Calculated properties

## Cu2O (Pn-3m, #224), Ni interstitial migration, path: the lowest for long-range travel, charge 0
PBEsol results
remark: not checked against measurements
migration barrier: 0.44 eV

## CTi (Fm-3m, #225), Sb interstitial migration
RPBE on r²SCAN geometries results
remark: not checked against measurements
migration barrier (in all three dimensions): 4.84 eV
solution energy at the highest saddle (against bulk Sb): 13.86 eV
energy of the true interstitial above the lowest form, where it takes a host atom's site: 3.73 eV
migration barrier as a true interstitial, never resting on a host atom's site: 1.12 eV

## amorphous In-Zn oxide (In:Zn = 2:1), O atom (bonded to 3 In and 1 Zn; to 2 In and 1 Zn without the defect; 2.72 Å from the defect) at interstitial H (charge -1; as H on metal; nearest metals Zn at 1.6 Å, Zn at 1.7 Å, In at 2.9 Å, In at 3.3 Å and Zn at 3.6 Å)
r2SCAN results
remark: not checked against measurements; a learned potential made the glass; usually not the lowest form at this charge; includes a lasting rearrangement of the glass; without the cell's charged background, about 0.2 eV higher per unit of positive charge; with the core hole its sign may differ
initial-state O 1s binding-energy shift (relative to its element's mean in the defect-free film): 0.53 eV
initial-state O 1s binding-energy shift (relative to the same atom without the defect): 0.57 eV

## amorphous ternary oxide containing gallium and zinc in a mole ratio of 5 to 1, O atom (bonded to 3 Ga; to 2 Ga without the defect; 3.01 Å from the defect) at an O vacancy (charge 0; the missing O was bonded to 3 Ga; nearest metals Ga at 1.3 Å, Ga at 1.4 Å, Ga at 3.0 Å, Ga at 3.2 Å and Ga at 3.5 Å)
r2SCAN results
remark: such values missed their lab check; a learned potential made the glass; includes a lasting rearrangement of the glass
quadrupole coupling C_Q of ¹⁷O: 6.09 MHz
field-gradient asymmetry η: 0.50

## O vacancy near the interface of SiO2 on the polar faces of 4H-SiC, 3.1 Å into the amorphous SiO2 from interface 1, the Si face, (0001), of 4H-SiC against SiO2, total charge 0, reaction: Si-Si + a free H atom → Si• + H-Si, or a bridge of H
HSE06 + transition-state theory with a kT/h prefactor results
remark: one path at one site in one model; the reactants have a lower arrangement; not checked against measurements
log10 of the zero-point-corrected forward rate per second (at 125 °C): 1.6
log10 of the zero-point-corrected forward rate per second (at 400 °C): 6.4

## Si2Cl6 on Ni/Si-terminated NiSi(111) in the presence of preadsorbed CO (6.9 × 10¹⁴ cm⁻²), supercell area of 1.16 nm²
r²SCAN+rVV10//rev-vdW-DF2 results
remark: the same calculation in rev-vdW-DF2 missed its lab check on clean surfaces; the surface itself rearranges
adsorption energy (negative if bound): -0.64 eV
change in adsorption energy from the clean surface (positive if weaker): -0.06 eV

## MgO, Ag incorporated on the Mg sublattice (Ag_Mg), N↑ − N↓ equivalent to 1 μB at q = +2 and 2 μB at q = +1
HISS results
remark: such values missed their lab check
emission width at 0 K (electron capture at charge +2): 0.79 eV

## amorphous ternary oxide containing indium and zinc in a mole ratio of 1 to 2, In atom (bonded to 6 O; 3.31 Å from the defect) at interstitial H (charge -1; as a hydroxyl; nearest metals Zn at 2.2 Å, In at 2.5 Å, Zn at 2.5 Å, Zn at 2.6 Å and Zn at 2.7 Å)
HSE06 on r²SCAN geometries results
remark: such values missed their lab check, which had only other elements; a learned potential made the glass; it may ionize in a larger cell; metals trap two of the electrons, and in HSE06 such forms are almost never as stable as charge +1; includes a lasting rearrangement of the glass
quadrupole coupling C_Q of ¹¹⁵In: -103 MHz

## amorphous ternary oxide containing indium and gallium in a mole ratio of 1 to 5, Ga atom (bonded to 4 O; to 5 O without the defect; 2.28 Å from the defect) at interstitial H (charge +1; as a hydroxyl; nearest metals Ga at 2.3 Å, Ga at 2.6 Å, Ga at 2.8 Å, Ga at 2.8 Å and Ga at 2.8 Å)
HSE06 on r²SCAN geometries results
remark: such values missed their lab check; a learned potential made the glass
quadrupole coupling C_Q of ⁷¹Ga: 18.6 MHz

## bare Ge(100), with buckled dimers (p(2×2)), band of the Mo-O stretch of O bonded to Ge and Mo (one mode per cell) at the reacting site after the step MoO2Cl* → MoO2* + Cl* (earlier: MoO2Cl2 dissociates at its bond to Cl), 1.3 nm² cell
PBEsol results
remark: not checked against measurements; the product may have lower forms
infrared intensity (per cell, field normal to the surface): 2.8 km/mol

## rhombohedral AlLaO3 (R-3c, #167), Cu interstitial (Cu_i)
HSE06 results
remark: a lower state may be missing; this method missed its lab check on levels
zero phonon line (electron capture at charge +2): 3.20 eV
relaxation energy (electron capture at charge +2): 1.29 eV
mean phonon energy (electron capture at charge +2): 77 meV
classical barrier to nonradiative capture (electron capture at charge +2): 0.71 eV
emission peak if radiative (electron capture at charge +2): 1.91 eV
emission width at 300 K (electron capture at charge +2): 0.78 eV

## bare GaAs(001)c(4×4)α slab, reaction Ga(C2H5)3(g) → Ga(C2H5)2* + C2H5* (dissociative adsorption; Ga(C2H5)2 goes to the As atom and C2H5 to the Ga atom) at the two atoms of one dimer (bare Ga and bare As), central member of a block of dimers, supercell area 1.28 nm²
r²SCAN+rVV10 results
zero-point correction to the adsorption energy before reaction: 0.03 eV
zero-point correction to the reaction energy (from the separated reactants to the product): 0.04 eV

## C substituting for O, with H added, near the a-Al2O3/a-InGaZn4O7 interface, 1.9 angstroms inside the InGaZn4O7 (amorphous) from interface 1
HSE06 results
remark: one site in one model
net spin moment (charge state +3): 0.00 μB

## As dangling bond (backed by one As, one Ga and one In) with added S near the interface of Al2O3 on As-terminated In0.5Ga0.5As(001), distance from interface 1 0.9 Å, within In0.5Ga0.5As, upper (001) face ending in As and adjoining Al2O3
HSE06 results
remark: one site in one model; the passivant also bonds to other atoms
net spin moment (charge state +1): 0.00 μB
length of the S atom's shortest bond, to As (charge state +1): 2.263 Å
intrinsic atomic orbital (IAO) charge of the S atom (charge state +1): -0.23 e

## a-In–Ga–Zn–O with cation ratio In:Ga:Zn = 5:1:6, Zn atom (bonded to 4 O; 3.89 Å from the defect) at an O vacancy holding one H (charge -1; as H on metal; the missing O was bonded to 2 In and 1 Ga; nearest metals Ga at 1.6 Å, In at 1.7 Å, In at 2.4 Å, Zn at 3.3 Å and Zn at 3.7 Å)
HSE06 on r²SCAN geometries results
remark: such values missed their lab check; a learned potential made the glass; it may ionize in a larger cell; metals trap two of the electrons, and in HSE06 such forms are almost never as stable as charge +1
quadrupole coupling C_Q of ⁶⁷Zn: -24.8 MHz

## near-interface V_O, SiO2 on the polar faces of Al0.25Ga0.75N, 1.4 Å into the amorphous SiO2 from interface 1, the metal face, (0001), of Al0.25Ga0.75N against SiO2, total charge +1, reaction: H in the O vacancy → the vacancy + H on a nearby anion
HSE06 results
remark: one path at one site in one model; the products have a lower arrangement; not checked against measurements
reverse barrier: 1.82 eV
reaction energy (final less initial state): 1.18 eV

## Ta2C (P-3m1), Cd on Ta's site
r2SCAN results
remark: not checked against measurements
solution energy (against bulk Cd and bulk Ta): 3.72 eV

## BN (F-43m, #216), B on N's site at the perfect screw dislocation, b = 1/2⟨110⟩, line direction ⟨110⟩, lowest-energy core structure found, one defect per 10.2 Å of line
HSE06 on r²SCAN geometries results
remark: the same calculation in r2SCAN missed its lab check in Si
binding energy to the dislocation (positive if they attract, Fermi level at mid-gap, charge 0 at the core and -1 in the bulk): 3.13 eV
binding energy to the dislocation (positive if they attract, charge +1): 4.31 eV
binding energy to the dislocation (positive if they attract, charge 0): 3.51 eV
binding energy to the dislocation (positive if they attract, charge -2): 1.82 eV

## reaction Ru(CH2CHCH2)2(cod)* → Ru(CH2CHCH2)(CH2CCH2)(cod)* + H* on Ru(0001) precovered with 10.1 H per nm², 1.59 nm² cell, cod: 1,5-cyclooctadiene
harmonic transition-state theory on rev-vdW-DF2 results
remark: this method missed its lab check on clean surfaces' barriers; the search may have missed a lower arrangement of the layer; may be too fast, as any rise to the separated fragments isn't counted
log10 of the forward rate constant in s⁻¹ (200 °C): 5.8
log10 of the forward rate constant in s⁻¹ (300 °C): 7.0
log10 of the forward rate constant in s⁻¹ (400 °C): 7.9

## Sc,W-codoped polar orthorhombic ZrO2 (Pca2₁) with 12.5% Sc and 6.25% W on the cation sites, zero external stress, one Zr26Sc4W2O64 SQS supercell, one domain, index 1 for the long axis and 3 for the polar axis, pointing along P relative to fluorite
LDA results
remark: not checked against measurements
piezoelectric constant d33: -3.5 pm/V
piezoelectric constant d31: -2.6 pm/V
piezoelectric constant d32: -3.0 pm/V
piezoelectric constant d15: -3.4 pm/V
piezoelectric constant d24: 8.8 pm/V
piezoelectric constant d33,f of a clamped film (along c): -5.34 pm/V

## polar Pca2₁ phase of HfO2 with 6.25 cat.% Sc and H on 3.12% of anion sites, zero stress, one Hf30Sc2O62H2 special quasirandom structure (SQS)
HSE06 results
remark: not checked against measurements
mean optical permittivity: 4.42

## x = 1.75 composition of a-SiOₓ modeled by Si40O70, reaction Si-Si + NH3 → Si-NH2 + H-Si of one molecule with one Si-Si bond, representative site, bond length 2.31 Å, first shell of attacked Si: 3 O + 1 Si, first shell of leaving Si: 3 O + 1 Si at 104°, 112°, 113° to the bond
r²SCAN+rVV10 results
remark: barely checked against measurements; the glass is a bond-switching model; other bonds change too; probably about 0.2 eV too low, to judge by coupled cluster on molecules
transition-state energy (relative to the free gas and the empty glass): 3.28 eV

## surface reaction AlI(a) → Al(a) + I(a) over Al/Co-terminated CoAl(110) precovered by P at 5.5 per nm², supercell area of 0.91 nm²
harmonic transition-state theory on RPBE//rev-vdW-DF2 results
remark: the program warned about an electronic state
log10 of the forward rate constant in s⁻¹ (200 °C): -2.3
log10 of the forward rate constant in s⁻¹ (300 °C): 0.2
log10 of the forward rate constant in s⁻¹ (400 °C): 2.0

## α-Al2O3 (R-3c, #167), complex of C incorporated on the Al sublattice and Zr incorporated on the Al sublattice (C_Al–Zr_Al), charge +1, spin 1/2, about C3 symmetry, nucleus: O with 1 C at 1.39 Å and 3 Al at 1.96 to 2.21 Å, 1.39 Å from the atom with the most spin, mean of 3 alike
DD-PBE0 on HSE06 geometries results
remark: this charge is never the stable one
isotropic ¹⁷O hyperfine coupling a: -36.4 MHz
axial ¹⁷O hyperfine coupling b (A∥ = a + 2b): -12.8 MHz
quadrupole coupling eQVzz/h of ¹⁷O: -9.34 MHz
net spin on the atom (in its Voronoi cell): 0.064 electrons